Simulation summary

We ran HSE06 on IrNi5 in Cm (remark: doubtful: it includes the strain energy of another functional's geometry) and found that its energy of formation is -0.01 eV per atom. We ran PET-OMAD-S+D3(BJ) (machine-learned potential) on LiAgAlGaS4 in I-4 and found that its energy of formation is -0.97 eV per atom. When Sn3Ge5S2Se4Te2 in I4mm is calculated with LDA (remark: doubtful: it includes the strain energy of another functional's geometry), the energy of formation is -0.27 eV per atom. When In6AlGaAs6P2 in I4/mmm is calculated with HSE06 (remark: doubtful: it includes the strain energy of another functional's geometry), the energy of formation is -0.07 eV per atom. When ZrTi3Si4O16 in C2 is calculated with PBEsol (remark: doubtful: it relaxed to a cell whose proportions differ from the given one's by over 8%), the energy of formation is -2.94 eV per atom. When CdZn2Te3 in Cmc21 is calculated with PBEsol, the energy of formation is -0.39 eV per atom. When the Rh-Co-Ru compound Rh3CoRu4 in P2/m is calculated with r2SCAN, the energy of formation is 0.11 eV per atom. When Tl4SSe in C2/m is calculated with PET-OMat-S (machine-learned potential), the energy of formation is -0.38 eV per atom. When Sn5GeSi2C4 in P1 is calculated with PBEsol, the energy of formation is 0.59 eV per atom. When CeTiGe in I4/mmm is calculated with PBEsol, the energy of formation is -0.54 eV per atom. We ran MACE-MPA-0+D3(BJ) (machine-learned potential) on RbCdInI6 (rubidium cadmium indium iodide) in P312 (remark: doubtful: it relaxed to a cell whose proportions differ from the given one's by over 8%) and found that its energy of formation is -1.04 eV per atom. When the La-Pt-Ga compound LaPt2Ga in P6_3/mmc is calculated with r2SCAN+SOC (remark: doubtful: it includes the strain energy of another functional's geometry), the energy of formation is -1.04 eV per atom. We ran HSE06 on the Sc-Pt compound Sc3Pt2 in P-3m1 (remark: doubtful: it includes the strain energy of another functional's geometry) and found that its energy of formation is -1.23 eV per atom. We ran HSE06 on the Co-Pd-Al compound CoPd2Al3 in P4/mmm (remark: doubtful: it includes the strain energy of another functional's geometry) and found that its energy of formation is -0.86 eV per atom. When ZnWSe4 (zinc tungsten selenide) in Pnc2 is calculated with revTPSS (remark: doubtful: it includes the strain energy of another functional's geometry), the energy of formation is -0.15 eV per atom. We ran HSE06 on Sr2Ag2ZrS5 (strontium silver zirconium sulfide) in C2/m and found that its energy of formation is -1.50 eV per atom. We ran r2SCAN+rVV10 on Sc3AlO6 (scandium aluminum oxide) in Cmc2_1 and found that its energy of formation is -3.72 eV per atom. We ran BEEF-vdW on Ta2Ni2GeSi in Pmc2_1 (remark: doubtful: it includes the strain energy of another functional's geometry) and found that its energy of formation is -0.52 eV per atom. When Sn3Ge3Se4Te2 in Cm is calculated with optB88-vdW (remark: doubtful: it includes the strain energy of another functional's geometry), the energy of formation is -0.31 eV per atom. When YSc4AlN6 (yttrium scandium aluminum nitride) in P3m1 is calculated with PET-MAD-S 1.6 (machine-learned potential), the energy of formation is -1.98 eV per atom. We ran PBEsol on Rb2Li2Zn2Te3S in C2 (remark: doubtful: it relaxed to a cell whose proportions differ from the given one's by over 8%) and found that its energy of formation is -0.90 eV per atom. When the Rh-Ni-Cu compound RhNiCu2 in I-4m2 is calculated with PET-OMat-S (machine-learned potential), the energy of formation is 0.06 eV per atom. When YAgSTe in P2_1 is calculated with LDA (remark: doubtful: it includes the strain energy of another functional's geometry), the energy of formation is -1.14 eV per atom. We ran MS2 on MgCu2Se2 in R-3m (remark: doubtful: it includes the strain energy of another functional's geometry) and found that its energy of formation is -0.49 eV per atom. We ran LAK on K2LiInAs2 in Cmce (remark: doubtful: it includes the strain energy of another functional's geometry) and found that its energy of formation is -0.68 eV per atom. We ran PBEsol on Pt8Te (platinum telluride) in I4/mmm and found that its energy of formation is 0.01 eV per atom. When CaLa2ZrO6 (calcium lanthanum zirconium oxide) in R-3 is calculated with HSE06, the energy of formation is -3.45 eV per atom. When LaO in I-43m is calculated with PBEsol, the energy of formation is -2.80 eV per atom. When Ba4Sn3TeS12 in Pm is calculated with PET-OMat-S (machine-learned potential), the energy of formation is -1.01 eV per atom. When MnNi3Sn8 in P422 is calculated with MACE-MPA-0 (machine-learned potential), the energy of formation is -0.09 eV per atom. When Cd2Hg2ZnSe4S in Cm is calculated with HSE06, the energy of formation is -0.58 eV per atom. We ran PBEsol on AgCuCdSiTe4 in I-4 and found that its energy of formation is -0.12 eV per atom.